Computed values

The (100) face of elpasolite InNaK2F6 was studied in r2SCAN, where its surface formation energy equals 0.40 J/m2.
Within r2SCAN, the (100) face of In5La3O12 [Ia-3d, No. 230] (remark: may be polar) is found to have a surface formation energy of 1.30 J/m2.
The (0001) surface of LuNi5 [P6/mmm] was studied in r2SCAN, where its surface formation energy equals 2.26 J/m2.
The (101) face of VPrSrO4 [I4mm, No. 107] was studied in r2SCAN, where its surface formation energy equals 1.34 J/m2.
Within r2SCAN, the (100) surface of MgHgSi2As4 [I-4] is found to have a surface formation energy of 0.82 J/m2.
The (102) surface of Cu2BeSnTe4 [I-42m] was studied in r²SCAN+rVV10, where its surface formation energy equals 0.54 J/m2.
Within r2SCAN, the (211) face of Hg7Na [Fm-3m, No. 225] is found to have a surface formation energy of 0.29 J/m2.
Within r2SCAN, the (0001) face of Sn4Mn6ScGe2 [P6/mmm, No. 191] is found to have a surface formation energy of 0.81 J/m2.
The (110) face of antiperovskite BiSr3N was studied in r²SCAN+rVV10, where its surface formation energy equals 0.87 J/m2.
The (120) face of ZnAs2 [P21/c, No. 14] was studied in r2SCAN (remark: perhaps lowered by a distortion), where its surface formation energy equals 0.57 J/m2.
Within r2SCAN, the (331) surface of VCo [Fd-3m] is found to have a surface formation energy of 2.52 J/m2.
The (530) face of Cd3Mg2Se5 [Cmc21, No. 36] was studied in r2SCAN, where its surface formation energy equals 0.40 J/m2.